DFT results

compound	system	functional	remark	result
H interstitial at SiO₂/polar Al₀.₂₅Ga₀.₇₅N interfaces	1.5 Å inside a-SiO₂, from interface 1, the metal face (0001) of Al₀.₂₅Ga₀.₇₅N against SiO₂, bonded to 1 O in the +1 charge state and to 1 Ga in the -1 state	hybrid DFT (HSE06)	one site in one model; the H stays a proton, with its electrons on the stack's own atoms; this method missed its lab check	isotropic 69Ga hyperfine splitting constant of the atom bearing the most spin density, in the 0 charge state 3865.4 MHz
V_O–H complex near the a-Al₂O₃/β-Ga₂O₃(-201) interface	site 3.3 Å deep in the β-Ga₂O₃ layer from interface 1	hybrid DFT (HSE06)	one site in one model; the passivant doesn't stay bonded at the defect; this method missed its lab check	isotropic 69Ga hyperfine splitting constant of the atom bearing the most spin density, in the +2 charge state 2903.5 MHz